Computed values

low-density amorphous structure of InGaZnO$_4$ at 4.75 grams per cubic centimetre, O atom (bonded to 1 In, 1 Ga and 1 Zn at 1.82 to 2.07 Å) (the lower in coupling of 2 such), undefected host, quenched structure no. 6; LAK on r2SCAN geometries (remark: such values missed their lab check; a learned potential made the glass); nuclear quadrupole coupling constant C_Q of ¹⁷O 4.18 MHz